DFT results

Mg2MnSe3 [Imm2], (100) surface, 8.4 Å film by HSE12 (remark: not the ground state) → magnetization M 0.83 μ_B/atom
CrBiF6 [R-3], neutral Bi_Cr defect, 32-atom simulation cell by r²SCAN+rVV10 → total magnetic moment per cell 9 Bohr magnetons, largest single-site spin moment (m_max) 2.533 Bohr magnetons
SnPd2Ti2(10-11) slab [R-3m], 11.1 Å slab by DFT-HSE06 → vacuum work function 3.85 eV
NiV3Ta2 [R-3m], neutral Va_Ta defect, 24-atom supercell, elemental reference states by r²SCAN-L (remark: doubtful: it includes the strain energy of another functional's geometry) → defect formation energy 4.18 eV
PtIn2 [Fm-3m], Na substituting for In, 1 in 16 by SCAN → density of states within about 0.4 eV of the Fermi energy 0.376 states/eV per atom
ordered Rb0.5K2.5P [P3m1], Ge_P defect (next to 8 K and 3 Rb), site fraction 1/6 by DFT-PBEsol (remark: doubtful: the moment doesn't fit the electron count, so bands are partly filled on this k-mesh) → calculated HOMO-LUMO gap 0.000 eV
AlV7 [R-3m], Tl_Al defect, site fraction 1/4 by DFT-r2SCAN → substitution energy 1.66 eV
RuMn2Nb3 [P4/mmm], W_Nb defect (next to 8 Mn and 6 Nb), site fraction 1/12 by HSE12 → density of states within about 0.4 eV of the Fermi energy 0.357 states/eV per atom
BeMgSe2 [I-42d] by DFT (LDA) → average electron effective mass 0.24 mₑ
AlInPAs(010) slab [Pmm2], 10.2 Å slab by DFT-HSE06 → mean distance to the closest neighbouring atom 2.460 Å, distance between the top and bottom atomic planes of the slab 8.602 Å, shortest interatomic contact 2.366 Å
barium titanium oxide (BaTiO3) [C2/m], (001)-oriented surface, 12.1 Å slab by DFT-r2SCAN → electron affinity (EA) 2.50 eV [experiment: BaTiO3 (P4mm): electron affinity 3.82 eV]
Ni2Pt2Ru3IrSi8 [Cm] by DFT-PBEsol → mean atomic volume 13.0 Å³ per atom